Calculated properties

* HfO8Zr3 in No. 166: r²SCAN (remark: doubtful: it includes the strain energy of another functional's geometry) formation energy -3.8 eV atom⁻¹
* CoNi2Pt in No. 65: GGA-PBEsol formation energy 0.0 eV atom⁻¹
* Cd6Se5Te in No. 156: revPBE (remark: doubtful: it includes the strain energy of another functional's geometry) formation energy -0.6 eV atom⁻¹
* Ga3InN4 in No. 215: RPBE (remark: doubtful: it includes the strain energy of another functional's geometry) formation energy -0.1 eV atom⁻¹
* As3P3Si4Sn2, nanosheet: PET-OMAD-S+D3(BJ) (machine-learned potential) formation energy 0.1 eV atom⁻¹
* ZrGeO4 in P21/m: SevenNet-l3i5 (machine-learned potential) formation energy -2.4 eV atom⁻¹
* Cl4CuIn in No. 166: PBE+D3(BJ) formation energy -0.7 eV atom⁻¹
* AgLa4LiO8 in No. 65: vdW-DF-cx formation energy -2.8 eV atom⁻¹
* AlGa2N3 in No. 12: r²SCAN formation energy -0.6 eV atom⁻¹
* GeMgN2 in No. 156: PET-OMat-S (machine-learned potential) formation energy -0.4 eV atom⁻¹
* GeHfSiZr in No. 25: GGA-PBEsol formation energy -0.6 eV atom⁻¹
* Ge4Se5Sn in No. 166: MACE-MPA-0 (machine-learned potential) formation energy -0.3 eV atom⁻¹
* Ca2CeS6W in No. 123: SevenNet-0 (machine-learned potential) formation energy -1.1 eV atom⁻¹
* O8Si3Sn in No. 160: PBE+D3(BJ) (remark: doubtful: it includes the strain energy of another functional's geometry) formation energy -2.2 eV atom⁻¹
* beta-Ge3N4 in No. 176: PET-OMAD-S+D3(BJ) (machine-learned potential) formation energy -0.3 eV atom⁻¹ [measured: Ge3N4 (phase not stated): formation enthalpy = -68.2 kJ/mol (298 K)]
* MgO: rVV10 formation energy -2.9 eV atom⁻¹ [measured: formation enthalpy = -601 kJ/mol, or -3.11 eV/atom (cubic)]